pair of neutral Sc and Zn atoms in vacuum, most stable electronic state found, E = 0 for the dissociated atoms / scalar-relativistic r²SCAN (remark: not checked against measurements) / two-body interaction energy at 0.5 Å separation 1132.7 eV / two-body interaction energy at 0.6 Å separation 595.3 eV / two-body interaction energy at 0.7 Å separation 339.4 eV / two-body interaction energy at 0.8 Å separation 207.7 eV / two-body interaction energy at 0.9 Å separation 132.4 eV / two-body interaction energy at 1 Å separation 85.68 eV
an isolated pair of neutral He and Cu atoms, lowest electronic state found, relative to the separate atoms / scalar-relativistic CCSD(T) (remark: not checked against measurements) / two-body interaction energy at 0.6 Å separation 70.53 eV / two-body interaction energy at 0.7 Å separation 41.80 eV / two-body interaction energy at 0.8 Å separation 24.84 eV / two-body interaction energy at 0.9 Å separation 14.72 eV / two-body interaction energy at 1 Å separation 8.740 eV / two-body interaction energy at 1.1 Å separation 5.254 eV